Computed values

Within MS0, Co7Ni (Fm-3m) is found to have a net magnetic moment of 1.63 μB per atom.

Within EAM (force field), a (11-20)-oriented MoCoNi surface (P3m1) (6.5 Å thick film) is found to have a surface energy of 1.99 J/m².

A substitutional copper impurity at the silver site (Cu_Ag) in AgBC4N4 (P-43m) (sublattice concentration 1/4) was studied in PBEsol, where its substitution energy equals -0.95 eV.

Within r2SCAN, a two-dimensional crystal of Nb3TeCl7 is found to have a lattice constant a of 6.935 Å and a height between the outermost atoms of 3.706 Å.

a (100)-oriented NaMn3O6 surface (C2/m) (9.4 Å thick film) was studied in HSE06, where its net magnetic moment equals 1.00 μB per atom.

A substitutional gold impurity at the copper site (Au_Cu) (site 2 of 4) in MnCu6Ga (Amm2) (sublattice concentration 1/24) was studied in r2SCAN, where its lattice constant a equals 4.265 Å, its lattice constant b equals 5.189 Å, its lattice constant c equals 9.006 Å, its mean distance from the doped site to its 12 nearest neighbours equals 2.658 Å and its change in volume per atom equals 1.825 %.

Within HSE06, a substitutional indium impurity at the germanium site (In_Ge) in KGeCl3 (P21/m) (sublattice concentration 1/6) is found to have a theoretical widest gap near the Fermi level of 2.075 eV, a theoretical gap between filled and empty levels of 1.487 eV, a net spin moment of the cell of 1 μB and a largest spin moment on one atom of 0.265 μB.

Within LDA, a (001)-oriented La2Pd2Au3 surface (C2/m) (20.1 Å thick film) is found to have a work function of 4.72 eV.

Within HISS, a (110)-oriented Hf5MoRu4 surface (P4/mmm) (9.1 Å thick film) (remark: doubtful: it includes the strain energy of another functional's geometry) is found to have a surface energy of 2.84 J/m².

Within r2SCAN+rVV10, a neutral vacancy on the fluorine sublattice (V_F) in Rb2CdNiF6 (Fm-3m) (30 atoms per supercell) (remark: not the ground state) is found to have a net spin moment of the cell of 5 μB and a largest spin moment on one atom of 1.743 μB.

Na9Ag3Sb4O16 (P2) was studied in SCAN (remark: doubtful: it includes the strain energy of another functional's geometry), where its energy of mixing from Ag3SbO4 and Na3SbO4 in the P4122 structure equals 10.05 meV/atom.

Within r2SCAN+D3(BJ)-ATM, a substitutional hafnium impurity at the zirconium site (Hf_Zr) in ordered Zr0.5Ti0.5Se2 (P2/m) (sublattice concentration 1/4) is found to have a density of states within about 0.4 eV of the Fermi level of 0.177 states/eV per atom.